Calculated properties

BaSrIn2 in P4/mmm by PBEsol+D3(BJ) (remark: doubtful: it includes the strain energy of another functional's geometry) → formation energy from the elements -0.44 eV/atom